{"compound": "Li8S3O", "space_group": "Pm-3m", "method": "rSCAN", "remark": "doubtful: it includes the strain energy of another functional's geometry", "mixing energy relative to Li2O and Li2S in the Fm-3m structure [meV atom⁻¹]": 85.47}